Simulation summary

clean Ru(0001) slab versus a β-Si3N4(0001) slab with mixed termination (6.0 OH + 6.0 NH per nm²), initial uptake of tricarbonyl(trimethylenemethane)ruthenium after the inhibitor acetylacetone (enol) (100 Pa; a full layer wherever it stays), precursor pressure at the surface 10 Pa by transition-state theory on optB88-vdW//r2SCAN+rVV10 (no better than guessing on published processes) (remark: r2SCAN+rVV10 missed its lab check on sticking probabilities; first steps on ideal surfaces, not a film's selectivity; the limits are for a further step that takes 1 s or no time; the slab has a lower form; this approach missed its lab check on selectivity; uptake on Ru(0001) is rough; uptake on hydroxylated Si3N4 may be too low) → lower limit of log10 of the uptake rate on Ru(0001) over that on hydroxylated Si3N4 (250 °C) 2.8, lower limit of log10 of the uptake rate on Ru(0001) over that on hydroxylated Si3N4 (350 °C) 2.4, upper limit of log10 of the uptake rate on Ru(0001) over that on hydroxylated Si3N4 (250 °C) 4.1, upper limit of log10 of the uptake rate on Ru(0001) over that on hydroxylated Si3N4 (350 °C) 4.5